Calculated properties

Calculations on the recoil ejection of F from the surface of initially bare diamond(100), with symmetric dimers (2×1), then modified (added F: 2.0 per nm²) (kick along the outward normal to the F atom, which has 1 F-C bond to the surface and is outermost, 1.01 nm² cell at 0 K, one trajectory after a recoil of 5.804 eV) with r²SCAN molecular dynamics yield a F kinetic energy perpendicular to the surface at 7.44 fs of 4.03 eV, a F kinetic energy perpendicular to the surface at 17.06 fs of 2.09 eV, a F kinetic energy perpendicular to the surface at 30.3 fs of 1.18 eV and a F kinetic energy perpendicular to the surface at 45.85 fs of 0.86 eV.
With r²SCAN molecular dynamics, we obtain for the recoil ejection of F from the surface of fluorinated monoclinic HfO2(001), with 7.6 bridging F per nm², then modified (added HF: 0.9 per nm²) (single recoil event of 8.155 eV, outermost F knocked outward at 0° to the surface normal, 1 F-Hf bond to the substrate, 1.06 nm² supercell at 0 K) (remark: the fragment may still share charge with the slab where its flight was stopped) a F kinetic energy perpendicular to the surface at 6.09 fs of 6.87 eV, a F kinetic energy perpendicular to the surface at 12.93 fs of 5.22 eV, a F kinetic energy perpendicular to the surface at 19.37 fs of 4.14 eV, a F kinetic energy perpendicular to the surface at 28.06 fs of 3.20 eV, a F kinetic energy perpendicular to the surface at 37.06 fs of 2.62 eV and a F kinetic energy perpendicular to the surface at 47.56 fs of 2.27 eV.